LAK on r²SCAN geometries gives an O atom (neighbours Ga at 1.83 Å (which has 4 O), Zn at 1.88 Å (4 O), Zn at 1.92 Å (3 O); 2.6 Å from the defect) at interstitial H (charge 0; as H on metal; nearest metals Zn at 1.7 Å, Zn at 1.8 Å, Ga at 3.1 Å, Zn at 3.4 Å and Ga at 3.6 Å) in amorphous InGaZnO4 of low density (5.53 g/cm³) (remark: a learned potential made the glass; the structure isn't a minimum in HSE06; this form is never the stable one in HSE06) a contact hyperfine parameter for O-17 of -27.9 MHz, an oxygen-17 principal hyperfine parameter A of smallest magnitude of -13.6 MHz, a principal ¹⁷O hyperfine coupling constant of intermediate magnitude of -13.8 MHz and a principal ¹⁷O hyperfine coupling constant of largest magnitude of -56.3 MHz.